1. solid Fe(C17H31Si)2 (C17H31Si has SMILES CC(C)[Si]([C-]1C=CC(C)(C)C=C1)(C(C)C)C(C)C), molecular crystal, space group P-1, 2 formula units per primitive cell: rev-vdW-DF2 ⟨Fe–C⟩ 2.079 Å, min. intermol. C-H dist. 2.74 Å, shortest intermolecular H···H distance 2.20 Å, shortest intermolecular C···C distance 3.48 Å